Crystal & Space group & System & Theory & Result \\
\hline
BaSc2Al2O7 & P6_3/m & 4.5 GPa & DFT (PBEsol) & bulk modulus 157 GPa \\
MgZnO2 & Pmn2_1 & - & DFT (PBEsol) & volume 11.9 Å³/atom \\